DFT results

| formula | space group | system | method | energy of formation [eV per atom] | lab value |
|---|---|---|---|---|---|
| orthorhombic Co2MnO5(OH) | Pmn2_1, no. 31 | - | DFT-r2SCAN | -1.42 | - |
| tetragonal Li5SbTe | I4_1md, no. 109 | - | r2SCAN+rVV10 | -0.90 | - |
| hexagonal RbZnSb | P6_3/mmc, no. 194 | - | r2SCAN+rVV10 | -0.49 | - |
| cubic Sc6InGaB2 | Fm-3m, no. 225 | - | DFT-r2SCAN | -0.45 | - |
| rhombohedral KCo(CO3)2 | R-3, no. 148 | - | r2SCAN+U | -1.58 | - |
| triclinic GaAlZrO5 | P-1, no. 2 | non-spin-polarized | r2SCAN+U | -3.09 | - |
| orthorhombic InNbO3 | Pca2_1, no. 29 | - | r2SCAN+rVV10 | -2.37 | - |
| alpha-Ga2O3 | - | - | DFT-r2SCAN | -2.07 | Ga2O3 (β, C2/m): formation enthalpy = -260.3 kcal/mol (298 K) |
| monoclinic Mg3Si4(BF4)6F16 | C2, no. 5 | - | DFT-r2SCAN | -3.32 | - |
| orthorhombic Ti2NbV | Imm2, no. 44 | - | DFT-r2SCAN | 0.03 | - |
| hexagonal SmAlSF4 | P6_3/mmc, no. 194 | - | r2SCAN+rVV10 | -3.44 | - |
| rhombohedral Rb8Ba6Lu6SnTe7O42 | R-3, no. 148 | - | DFT-r2SCAN | -2.36 | - |